WC predicts that Cu3Pt2Co (Pmmm) (biaxially strained by +1.5% in the (001) plane) has a density of states within about 0.2 eV of the Fermi level of 0.719 states/eV per atom, a spin polarisation near the Fermi level of -49.28 % and a largest spin moment on one atom of 1.896 μB.